Simulation summary

TPSS gives a neutral yttrium-on-aluminum antisite (Y$_\text{Al}$) (5-fold site) in Y$_2$PdAuAl$_4$ (space group No. 38) (32-site supercell) a density of states within about 0.4 eV of the Fermi level of 0.388 states/eV per atom.
HSEsol predicts that Mg$_2$Zn$_2$S$_3$Se (space group No. 123) (remark: doubtful) has a computed band gap of 0.28 eV.
HSE06 gives the (001) facet of HfPtPd$_2$ (space group No. 63) (9.2-Å-thick slab) a density of states within about 0.2 eV of the Fermi level of 0.246 states/eV per atom.
HISS predicts that mercury incorporated on the gallium sublattice (Hg$_\text{Ga}$) in Ba$_2$PtPdGa$_6$ (space group No. 166) (sublattice concentration 1/18) has a density of states within about 0.4 eV of the Fermi level of 0.215 states/eV per atom.
SG4 predicts that a neutral native copper interstitial (Cu$_\text{i}$) in BaCuAs (space group No. 194) (24-site supercell) has a density of states within about 0.4 eV of the Fermi level of 0.302 states/eV per atom.
HSE06 gives a neutral O vacancy in AgNCO (space group R-3) (24-atom cell) a computed widest gap near the Fermi level of 4.080 eV and a computed gap between filled and empty levels of 4.080 eV.
PBEsol gives the (100) facet of Zr$_5$In (space group No. 65) (8.8-Å-thick slab) a work function of 3.93 eV.
HSE06+D3 gives Pt$_3$NiS$_8$ (space group No. 166) a lattice constant a of 6.923 Å, a lattice constant c of 16.63 Å, a density of 6.497 g/cm³, a mean distance to the nearest neighbour of 2.303 Å and a mean distance from Pt to its 6 nearest neighbours of 2.362 Å.